Computed values

Calculations on Mg2Al3Si5 (space group P4/mmm, no. 123) with DFT-r2SCAN yield a G of 13 GPa and an E-modulus of 38 GPa. Calculations on the (100) surface of Li3MgGeP3 (space group C2221) with DFT-r2SCAN yield a VBM depth below vacuum of 5.58 eV. With DFT-r2SCAN, we obtain for ScZrP2 (space group P4/mmm) (spin-orbit: if heavy) a r2SCAN logarithmically averaged phonon energy ħω_log, with the spin-orbit coupling correction if any of 21.7 meV, a r2SCAN London penetration depth λL in the clean limit, including any SOC correction of 43 nm, a ξ0 (clean limit, r2SCAN + any SOC correction) of 3240 nm, a spread of the SC gap Δ(k) over the FS (r2SCAN, incl. any SOC correction) of 403 % and an electron–phonon coupling constant times mean square phonon energy (r2SCAN, including any spin–orbit correction) of 256 meV². Calculations on Li2BiSbSe4 (space group P21/m, no. 11) with r2SCAN+rVV10 yield a density of 5.31 g/cc, an energy relative to competing phases of 29 meV/atom and a cohesive energy of 3.16 eV per atom. Calculations on La8Mg2P3S6 (space group P2/m, no. 10) with r2SCAN+rVV10 yield a G of 46 GPa and an E-modulus of 116 GPa. With r2SCAN+rVV10, we obtain for the (11-20) surface of WMo3Se2S6 (space group R3m) a specific surface energy of 2.04 J/m2. With r2SCAN, from the optical spectrum, we obtain for CaHf2N3 (space group Pnma, no. 62) a plasma frequency ωp of the free electrons of 4.66 eV. Calculations on Ra6IrPt2 (space group C2/m, no. 12) with isotropic Eliashberg theory in r2SCAN yield a r2SCAN superconducting transition temperature from isotropic Eliashberg theory of 0.0 K. Calculations on V5Si2P2 (space group Cmce, no. 64) with DFT-PBEsol yield a ΔHf of -0.69 eV per atom. With r2SCAN+rVV10, we obtain for chlorine monofluoride (space group I4mm, no. 107) a density of 1.96 g/cc, an energy relative to competing phases of 174 meV/atom and a cohesive energy of 1.48 eV per atom. With Boltzmann equation in r2SCAN+U, we obtain for iron(II) oxide (space group I-4m2, no. 119) (temperature: 300) (remark: without scattering by spins) a κl,avg (300 K, phonon BTE, r2SCAN+U) of 8.03 W/(m·K), a r2SCAN+U BTE phonon thermal conductivity κph in the direction of poorest heat conduction at 300 K of 7.66 W/(m·K) and a ratio of maximum to minimum directional lattice thermal conductivity at 300 K from the Boltzmann transport equation with r2SCAN+U of 1.07. In the lab, FeO (wustite, Fm-3m) shows a thermal conductivity of 10 W/(m K) (296 K). Calculations on PdH (space group Pbam) with DFT-r2SCAN yield a ΔHf of -0.05 eV per atom. Calculations on Sr3GeO5 (space group P4/ncc) with DFT-r2SCAN yield a ΔHf of -2.79 eV per atom. Calculations on Ag4AsPSe6 (space group Cm, no. 8) with DFT-r2SCAN yield a theoretical min. direct gap of 1.02 eV. With r2SCAN+D4, we obtain for TiNbBi2 (space group P4mm, no. 99) a bulk modulus B0 of 46 GPa. With r2SCAN+rVV10, we obtain for ordered InAs0.25P0.75 (space group Pmn21, no. 31) a G of 32 GPa and an E-modulus of 83 GPa. With Boltzmann equation in r2SCAN, we obtain for ZnAlAsS (space group R3m, no. 160) (temperature: 300) a lattice thermal conductivity (κxx + κyy + κzz)/3 at 300 K in r2SCAN of 17.2 W/(m·K), a 300 K lattice thermal conductivity (LTC) in the lowest-κ direction from r2SCAN Boltzmann transport calculations of 17.17 W/(m·K), a lattice thermal conductivity anisotropy ratio κ_max/κ_min at 300 K (BTE, r2SCAN) of 1.00, an average phonon linewidth-to-frequency ratio at 300 K from the Boltzmann transport equation with r2SCAN of 1.00 % and a relative coherence contribution to the lattice thermal conductivity at 300 K (BTE, r2SCAN) of 0.51 %. Calculations on the Re4Os4Ge13 (11-2) surface (space group C2/c, no. 15) with DFT-r2SCAN yield a specific surface energy of 1.70 J/m2. With r2SCAN+rVV10, we obtain for Li7PbBi7ZnCl32 (space group P-4, no. 81) a pressure derivative of the average refractive index (dn/dP) of 11.48 10⁻³ per GPa, a max. AOFM for longitudinal acoustic waves of 12.60 10⁻¹⁵ s³/kg and a maximum n⁷p²/(ρv) for Brillouin scattering of 281.9 10⁻⁹ m² s/kg. With r2SCAN+rVV10, we obtain for NH4Na2Tl3Be2InAlF14 (space group P1, no. 1) an E-modulus of 45 GPa. Calculations on beta-BaZn2P2 with DFT-HSE06 (remark: with a line 81% as strong at 238 cm⁻¹) yield a position of the strongest Raman peak (HSE06) of 133 cm-1. Calculations on CuVF6 (space group P-1, no. 2) with DFT-HSE06 yield a theoretical VBM–CBM gap of 3.41 eV. Calculations on GaAsO4 (space group Cmmm) (temperature: 300, grain: 20) with DFT-r2SCAN yield a LTC in the direction of easiest heat flow at 300 K from the phonon Boltzmann equation at the r2SCAN level of 40.92 W/(m·K), a Tr(κL)/3 of the isotopically pure material at 300 K (BTE, r2SCAN functional) of 30.41 W/(m·K), a fractional four-phonon contribution to the inverse lifetime of heat-carrying phonons at 300 K from Boltzmann transport theory at the r2SCAN level of 9.0 %, a thermal-conductivity-weighted median phonon mean free path at 300 K from r2SCAN BTE calculations of 48.3 nm, a r2SCAN phonon thermal conductivity in the a direction at 300 K from Boltzmann transport theory of 36.87 W/(m·K) and a b-axis κl at T = 300 K obtained by solving the BTE with the r²SCAN functional of 12.53 W/(m·K). With isotropic Eliashberg theory in r2SCAN, we obtain for TlCu2Se2 (space group I4/mmm) a r2SCAN superconducting transition temperature from isotropic Eliashberg theory of 0.0 K.